DFT results

Cs2SeI2Br4 in I4/mmm, #139 was studied in r²SCAN+rVV10 shifted to the HSE06 gap, where its direct absorption at 589 nm equals 22 per μm.
Within r²SCAN+rVV10 shifted to the HSE06 gap, PtSc7Br12 (platinum scandium bromide) in R-3, #148 is found to have a direct absorption at 589 nm of 15 per μm.
Within r²SCAN shifted to the HSE06 gap, NaIrF6 (sodium iridium fluoride) in R-3, #148 is found to have a direct absorption at 589 nm of 8.9 per μm.
KAg2MnCl8 (potassium silver manganese chloride) in P-1, #2 was studied in r²SCAN+U+rVV10 shifted to the HSE06 gap, where its direct absorption at 589 nm equals 29 per μm.